First-principles data

## Al4AsSb3 (space group P-4m2, tetragonal)
PBEsol results
transverse speed of sound in a polycrystal: 2.728 km/s
elastic Debye temperature: 299.1 K